## sigma-9 (221)[1-10] symmetric tilt grain boundary in bcc Mo containing Pt, ground-state solute position, one solute per 0.89 nm² of boundary
r2SCAN results
shortest Pt-Mo distance from the solute: 2.57 Å
Bader charge of the Pt solute: -1.42 e
Voronoi volume of the Pt solute: 16.3 Å³